Ge3Si in No. 143, Sb on the Si site (site 1 of 3), dopant: Sb, 16.7%
functional: DFT-PBEsol
theoretical gap between filled and empty levels: 0.000 eV

Sn4Ge2STe5 in P3m1
functional: DFT-PBEsol
theoretical gap between filled and empty levels: 0.174 eV

GeBiTe3 in P-1
functional: DFT (LDA)
theoretical gap between filled and empty levels: 0.000 eV

InGa6P5As2 in No. 160, neutral P vacancy defect (site 1 of 5), 42 atoms per supercell
functional: DFT-r2SCAN
remark: doubtful: the moment doesn't fit the electron count, so bands are partly filled on this k-mesh
theoretical gap between filled and empty levels: 0.000 eV

SbTe in No. 164
functional: DFT (LDA)
theoretical gap between filled and empty levels: 0.000 eV

Hg7ZnTe8 in No. 6, P on the Te site (site 4 of 8), on 1 of 16 sublattice sites
functional: DFT-PBEsol
theoretical gap between filled and empty levels: 0.000 eV

In3Ga2As3Sb2 in I-4m2, neutral Ga vacancy, 30-atom cell
functional: DFT-PBEsol
theoretical gap between filled and empty levels: 0.000 eV

Sr5S4Se in No. 12, As on the S site (site 2 of 2), on 1 of 12 sublattice sites
functional: M05
theoretical gap between filled and empty levels: 2.034 eV
net spin moment of the cell: 1 μB
largest spin moment on one atom: 0.325 μB

Pb3SSeTe in Imm2, In substituting for Pb (site 3 of 3), 6.67% In
functional: DFT-PBEsol
theoretical gap between filled and empty levels: 0.000 eV

Ga7AlN5P3 in No. 6, neutral N self-interstitial, 32 atoms per supercell
functional: DFT-PBEsol
remark: doubtful: the moment doesn't fit the electron count, so bands are partly filled on this k-mesh
theoretical gap between filled and empty levels: 0.000 eV

thortveitite-type YPS, Mo on the Si site, on 1 of 6 sublattice sites
functional: B1WC
theoretical gap between filled and empty levels: 2.906 eV
net spin moment of the cell: 2 μB
largest spin moment on one atom: 1.571 μB

In2PBi in No. 122, neutral In vacancy defect, 32 atoms per supercell
functional: DFT-HSE06
theoretical gap between filled and empty levels: 0.000 eV